DFT results

1. clean NiAl(110) slab, surface Ni atom (bonded to 6 Al and 4 Ni, and to C of the adsorbate; 0.1 Å below the adsorbate-free surface's top heavy atom; one of 2 alike) beside reacted GaEt3 (split into C4H10Ga (on Al and Ni) and C2H5 (on Al and Ni)), coverage 1.08 per nm²: r²SCAN ΔSCF on r²SCAN+rVV10 geometries (remark: its lab check passed, but had no case like this; other products may be lower) Ni 2p3/2 core-level binding energy relative to EF (calibrated against one experimental peak) 852.44 eV, Ni 2p3/2 binding energy shift relative to the substrate peak -0.43 eV, initial-state contribution to the Ni 2p3/2 core-level shift relative to the substrate peak -0.36 eV, Ni 2p3/2 final-state shift vs. the substrate line -0.07 eV